Q: What does r2SCAN on HSE06 geometries give for a titanium interstitial (Tiᵢ) in monoclinic HfO₂ in P2₁/c (-1 charge state, S = 1/2, symmetry close to C1)?
A: The total hafnium spin population is 0.31 electrons, the total oxygen spin population is 0.21 electrons and the total titanium spin population is 0.48 electrons.